[PBE0] bixbyite indium oxide in Ia-3, No. 206, substitutional Lu impurity at the In site (site 1 of 2), substituted fraction x = 1/16: calculated widest band gap in the vicinity of the Fermi level = 3.471 eV, calculated ε(lowest unoccupied) − ε(highest occupied) = 3.471 eV; vs experimental value: undoped In2O3 (Ia-3): band gap = 2.6 eV
[r²SCAN] MgCd2S2Se in Imm2, Bi substituting for Se, 1 in 5: total spin magnetic moment of the cell = 1 μB, highest spin moment of any atom = 0.291 μB
[r2SCAN+SOC] intermetallic VRu2Zn in Immm, No. 71: average DOS within approximately ±0.4 eV of the Fermi level = 0.787 states/eV per atom
[r2SCAN+rVV10] Sr4Sn4O11 in Pm: ΔE_f = -2.45 eV per atom